Simulation summary

1. titanite-type CaAlTaO5, small electron polaron: DFT-r2SCAN energy gain of the trapped state over the delocalized state 0.36 eV, energy level below the conduction band minimum 1.14 eV, distortion energy E_dist 0.78 eV, barrier height for site-to-site hopping 0.04 eV
2. Sr2YAlTe5 (Cmc21, no. 36), self-trapped hole polaron: r2SCAN+rVV10 (remark: no self-trapped carrier was found) energy gain of the trapped state over the delocalized state 0.00 eV
3. AgCuCdSiTe4 (I-4, no. 82), self-trapped hole polaron: r2SCAN+rVV10 (remark: no self-trapped carrier was found) energy gain of the trapped state over the delocalized state 0.00 eV
4. scandium oxychloride (ScOCl) (Pmmn, no. 59), small electron polaron: r2SCAN+rVV10 energy gain of the trapped state over the delocalized state 0.48 eV, energy level below the conduction band minimum 1.27 eV, distortion energy E_dist 0.79 eV
5. Sr2ZnS3 (Pnma, no. 62), self-trapped hole polaron: DFT-r2SCAN energy gain of the trapped state over the delocalized state 0.05 eV, E_t − E_v 0.55 eV, distortion energy E_dist 0.50 eV
6. In6TeO12 (R-3), self-trapped electron: DFT-r2SCAN (remark: no self-trapped carrier was found) energy gain of the trapped state over the delocalized state 0.00 eV
7. C32H22F10N2O6 (P-1, no. 2), self-trapped hole polaron: r2SCAN+rVV10 energy gain of the trapped state over the delocalized state 0.19 eV, E_t − E_v 0.51 eV, distortion energy E_dist 0.32 eV
8. 2H-tungsten diselenide (P63/mmc, no. 194), self-trapped hole polaron: r2SCAN+rVV10 (remark: no self-trapped carrier was found) energy gain of the trapped state over the delocalized state 0.00 eV